- Mn6AlSi in Pm-3: PBE cell volume per atom 11.2 A^3/atom
- ZrHf3O8 in Cm: SevenNet-l3i5 (machine-learned potential) formation enthalpy -3.50 eV/atom